crystal	space group	functional	bulk modulus K [GPa]	experiment
DyNi2Si2	No. 139	r2SCAN	148	-
V5AlC2	No. 71	r2SCAN	224	-
BiInHf2O8	No. 3	r2SCAN	170	-
HfTa5Ni6Al6	No. 8	r2SCAN	192	-
InGaTeO6	P321	r²SCAN+rVV10	185	-
Ta2Nb10SnC4P7	P-6m2	r2SCAN	205	-
LiHf3Re2	P-3m1	PBEsol	167	-
Ta2Cr3Ge	No. 166	r2SCAN	247	-
Hf6NiAlSb	P-6	r2SCAN	131	-
silicon dioxide	No. 169	r2SCAN	24	SiO2 (amorphous): bulk modulus = 36.5 GPa (isothermal)
Ca2HfGeO6	No. 36	r2SCAN	118	-
Tl2Cu2ZrTiTe6	No. 12	PBEsol	36	-